Calculated properties

bilayer of α-In2Se3-type Al2Te3 (fourfold side up) on α-In2Se3-type Al2Te3 (fourfold side down) with its upper layer shifted 1/6 of the cell's long diagonal from AbBcA AbCcA stacking, sites lettered from the bottom, anions in capitals, AbBcA BcAaB is at 1/3 by r²SCAN+rVV10 (remark: not checked against measurements) -> energy relative to AbBcA BcAaB stacking 53.89 meV per unit cell, interlayer spacing between the facing atomic planes 3.860 Å
interstitial Ta in organosilicate glass (SiCOH) with a CH3/Si ratio of 2/3, Fermi level at mid-gap by r²SCAN+rVV10 on r²SCAN geometries (remark: not checked against measurements; the glass is a bond-switching model; a higher charge may be more stable) -> most stable charge state 1 e
gas-phase dissociation Te(OiPr)2 → Te(OiPr) + OiPr by B2GP-PLYP-D3(BJ)//ωB97X-D3(BJ) (remark: not checked against measurements) -> bond dissociation energy at 0 K 2.49 eV
OH-terminated amorphous SiO2 (4.1 OH nm⁻²), reaction O-SiMe2Cl* + H2O → O-SiMe2(OH)* + HCl (co-reactant's ligand exchange; following O-H* + SiMe2Cl2 → O-SiMe2Cl* + HCl; the grafted Si is bonded to one O of the surface), 1.45 nm² cell by transition-state theory on r²SCAN+rVV10 (remark: this method missed its lab check on barriers; one patch of a glass that a learned potential made) -> log10 of the rate constant of crossing the barrier in s⁻¹ (from the adsorbed state, 300 °C) 1.5, log10 of the rate constant of crossing the barrier in s⁻¹ (from the adsorbed state, 400 °C) 2.6
missing oxygen atom in amorphous In-Ga-Zn oxide with In, Ga and Zn in the atomic ratio 5:1:3, 168-atom sample no. 2 by DD-PBE0 (remark: a learned potential made the glass; not checked against measurements; corrected for the glass's own relaxation) -> long-range migration barrier from the deepest site (charge +2) 1.56 eV
Si0.5Ge0.5(100)-(2×1), with one Cl on each dimer atom, intact adsorbed NH3, coverage 0.82 per nm² by r²SCAN on r²SCAN+rVV10 geometries (remark: one random arrangement of the alloy) -> shift of the vacuum level by the adsorbate (relative to the adsorbate-free surface) -0.34 eV
the reaction CH3CH2OH* → CH3CH2O* + H* on Rh(111) precovered with 9.9 F per nm², 1.01 nm² cell by optB88-vdW//rev-vdW-DF2 (remark: not checked against measurements) -> reaction energy (each species adsorbed separately) 0.83 eV
monoclinic HfO2, Sc replacing Hf complexed with an interstitial Li atom, charge 0, atom: Li with 5 O at 1.85 to 2.09 Å, 1 Sc at 2.36 Å and 1 Hf at 2.63 Å, part of the defect by r2SCAN -> Bader charge of Li (ground state) 0.83 e
non-crystalline In-Ga oxide of metal composition In:Ga = 2:1, O atom (neighbours Ga at 1.84 Å (which has 4 O), In at 2.19 Å (5 O), In at 2.44 Å (5 O), In at 2.44 Å (6 O); 2.33 Å from the defect) at an O vacancy (charge 0; the missing O was bonded to 2 In and 2 Ga; nearest metals Ga at 1.6 Å, In at 2.1 Å, Ga at 2.2 Å, In at 2.4 Å and Ga at 3.4 Å) by LAK ΔSCF on r²SCAN geometries (remark: not checked against measurements; a learned potential made the glass; the structure isn't a minimum in HSE06) -> core-level O 1s binding-energy shift (relative to its element's mean in the defect-free film) -0.08 eV
diamond-cubic Ge in Fd-3m, cubic, substitutional Pt dopant, at the measured lattice, charge +1, spin 1/2, about C3v symmetry, nucleus: Ge with 4 Ge at 2.45 to 2.46 Å, 6.21 Å from the atom with the most spin, mean of 3 alike by HSE06 (remark: sensitive to the k-mesh; the isotropic part lacks core polarization) -> principal ⁷³Ge hyperfine value (smallest in size) -8.78 MHz, principal ⁷³Ge hyperfine value (middle in size) -8.98 MHz, principal ⁷³Ge hyperfine value (largest in size) -11.6 MHz
I-for-H exchanged 4H-SiC(0001) (6.1 per nm²) starting from one H on every top Si, 0.98 nm² cell by r²SCAN+rVV10 (remark: from a provisional projection; on the hexagonally stacked one of this polytype's two terraces) -> mean I-Si ICOHP (added I bonded to 1 Si) -5.42 eV, mean I-Si bond order ICOBI (added I bonded to 1 Si) 0.91
Ge cluster model GeH2(GeH3)-GeH3 undergoing Ge-Ge oxidation by HO2⁻ in water, 4 further explicit waters, etchant at 1 mol/L, one-step oxidation by ωB97M-V/SMD//B3LYP-D4 (remark: this method missed its lab check; probably too high, as this functional overestimates saddles with a long O-O bond) -> Gibbs energy of the transition state relative to the separated reactants (2 Ge-O bonds form, Ge-Ge breaks, O-O breaks and H transfer, 25 °C) 123.4 kJ/mol
single Ir impurity atom in glassy SiOₓ with x = 1.5, charge 0, mean over cells' lowest sites by PBEsol on r²SCAN geometries (remark: not checked against measurements; the glass is a bond-switching model) -> solution energy (against bulk Ir) 1.16 eV, solution energy (against a free Ir atom) -7.21 eV
non-crystalline In-Zn oxide of metal composition In:Zn = 1:2, Zn atom (neighbours O at 1.94, 1.98 and 1.99 Å; H at 1.67 Å; nearest metal Zn at 2.98 Å; 1.67 Å from the defect) at an O vacancy holding one H (charge -1; as H on metal; the missing O was bonded to 3 In and 1 Zn; nearest metals In at 2.2 Å, In at 2.2 Å, Zn at 2.3 Å, In at 2.3 Å and In at 3.1 Å) by HSE06 on r²SCAN geometries (remark: such values missed their lab check; a learned potential made the glass; it may ionize in a larger cell; metals trap two of the electrons, and in HSE06 such forms are almost never as stable as charge +1) -> quadrupole coupling C_Q of ⁶⁷Zn 24.6 MHz, field-gradient asymmetry η 0.37
bare Cu(111), one impact of a neutral 50 eV Ar atom, incident along the normal, aimed at a point 0.1 Å from the highest Cu atom, on a line that passes 0.10 Å from Cu at the top and 1.36 Å from Cu 2.1 Å below the top, slab at 0 K by r²SCAN+rVV10 on r²SCAN geometries (remark: not checked against measurements; a longer run might end differently; one trajectory, not a mean; too near zero to tell its sign) -> lasting energy change (of the relaxed slab and whatever left it, at rest, over the untouched slab and the free projectile) 0.11 eV
β-ZrF4(100) bearing one additional ZrF4 unit, ligand transfer F* + AlCl(CH3)2 → Cl* + AlF(CH3)2, which hands Cl to the added Zr atom (originally bonded to 6 F; already with 1 Cl in place of as many F), 1.54 nm² cell by transition-state theory on RPBE//r²SCAN+rVV10 (remark: r2SCAN+rVV10 missed its lab check on barriers; a lower path may exist; the products lie above the transition state) -> log10 of the rate of crossing the barrier in s⁻¹ (from the gas at 1 Torr, per free site, 250 °C) -2.0, log10 of the rate of crossing the barrier in s⁻¹ (from the gas at 1 Torr, per free site, 350 °C) -1.8, log10 of the rate constant of crossing the barrier in s⁻¹ (from the adsorbed state, 150 °C) 4.9, log10 of the rate constant of crossing the barrier in s⁻¹ (from the adsorbed state, 250 °C) 6.4, log10 of the rate constant of crossing the barrier in s⁻¹ (from the adsorbed state, 350 °C) 7.4